Simulation summary

[DSH] In₂S₂Se (space group #109), substitutional Po impurity at the S site (Po_S), 1 of 16 replaced: theoretical max. energy gap near EF = 3.176 eV, theoretical ε(lowest unoccupied) − ε(highest occupied) = 3.176 eV
[DFT (PBEsol)] CoCuCr₂O₈ (space group #12): lowest photon energy hν with α ≥ 10 μm⁻¹ = 0.633 eV, n at 589 nm = 2.735, k (589 nm) = 1.482, n at 193 nm = 1.623
[r²SCAN+rVV10] K₃CuC₄N₄ (space group #161), neutral N-site vacancy (V_N) (site 1 of 2), 24-atom supercell: total spin magnetic moment of the cell = 3 Bohr magnetons, maximum site-projected spin moment = 1.654 Bohr magnetons
[MACE-MPA-0 (machine-learned potential)] Mo₇CrN₈ (space group #156), substitutional W impurity at the Mo site (W_Mo) (site 3 of 3), 1 of 14 replaced (remark: doubtful): ΔE_sub = 0.33 eV
[rigid-ion Morse (force field)] ordered Ba₀.₅Sr₀.₅ZrO₃ (space group #44): frequency of the highest optical mode at Γ in the computed cell = 944.2 cm⁻¹
[HSE06 hybrid DFT] ordered BaSe₀.₅Te₀.₅ (010) surface (space group #59), 6.8 Å thick: CBM depth below vacuum = 2.03 eV
[HSE06 hybrid DFT] CaY₈ (space group #139), neutral Y-site vacancy (V_Y) (next to 2 Ca and 10 Y), 27-atom supercell: near-Fermi-level density of states (DOS, window half-width ≈ 0.4 eV) = 1.376 states/eV per atom
[r²SCAN+rVV10+SOC] Mg6LaSc (space group P4/mmm), W substituting for Sc, 1 in 4 (remark: doubtful: it includes the strain energy of another functional's geometry): ΔE_sub = 3.53 eV
[PET-MAD-S 1.6 (machine-learned potential)] MgY₂ZnCd₃ (space group #8): volume = 23.1 Å³/atom
[HSE06 hybrid DFT] InAl₂Sb₃ (space group #9): theoretical max. energy gap near EF = 1.518 eV, theoretical ε(lowest unoccupied) − ε(highest occupied) = 1.518 eV
[HSE12s] RbAuTe (11-20) surface (space group #194), 4.7 Å thick: theoretical band gap Eg = 2.04 eV
[r2SCAN meta-GGA] LaPtCu₄ (space group #216), substitutional Zn impurity at the Pt site (Zn_Pt), 1 of 4 replaced: near-Fermi-level density of states (DOS, window half-width ≈ 0.4 eV) = 0.445 states/eV per atom
[rev-vdW-DF2] ordered Mo₀.₅W₀.₅Co₂Ni (space group #65): near-Fermi-level density of states (DOS, window half-width ≈ 0.4 eV) = 1.198 states/eV per atom
[HSEsol] Ca2Al2O5 (space group Fmmm): theoretical max. energy gap near EF = 5.045 eV, theoretical ε(lowest unoccupied) − ε(highest occupied) = 5.045 eV
[r²SCAN+SOC] Rh₂ZnIn₅ (space group #84), neutral Zn antisite on the In site (Zn_In) (2-fold site), 32-atom supercell: near-Fermi-level density of states (DOS, window half-width ≈ 0.4 eV) = 0.301 states/eV per atom
[GAM] Pt4S3Se5, N substituting for Se (site 4 of 5) in a sheet, 20% N (remark: doubtful): workfunction = 5.04 eV
[DFT (PBEsol)] Mg₃RhAg₂, thin film exposing the (101) face, about 9 Å thick, orientation given in the ordered crystal's axes, with cadmium in place of the outermost silver: mean NN distance = 2.715 Å, thickness excluding van der Waals radii = 8.536 Å, separation between a replacement atom and the closest atom in the rest of the thin film = 2.733 Å
[AM05] CaZn₂GaSi (space group #119), substitutional Cd impurity at the Ga site (Cd_Ga), 1 of 5 replaced (remark: doubtful: it includes the strain energy of another functional's geometry): ΔE_sub = 0.45 eV
[r2SCAN meta-GGA] Rh₃NiGa₂ (11-20) surface (space group #164), 8.4 Å thick: surface energy per unit area = 1.88 J m-2
[r2SCAN meta-GGA] AgSnBi (11-20) surface (space group #166), 6.7 Å thick: theoretical band gap Eg = 0.00 eV
[HSE06 hybrid DFT] CaGa₂Al₂ (100) surface (space group #129), 6.4 Å thick: theoretical band gap Eg = 0.00 eV
[PBEsol+D3] BaB₆ (110) surface (space group #221), 12.0 Å thick: workfunction = 4.64 eV [expt.: BaB6 (Pm-3m): work function 3.45 eV (Richardson work function, thermionic emission)]
[r2SCAN meta-GGA] WMo₂Cr (space group #216), substitutional Cu impurity at the Cr site (Cu_Cr), 1 of 8 replaced (remark: doubtful): total spin magnetic moment of the cell = 0.089 Bohr magnetons, maximum site-projected spin moment = 0.014 Bohr magnetons
[HSE06 hybrid DFT] SrGa₂S₂Se₂ (space group #66): theoretical max. energy gap near EF = 3.250 eV, theoretical ε(lowest unoccupied) − ε(highest occupied) = 3.250 eV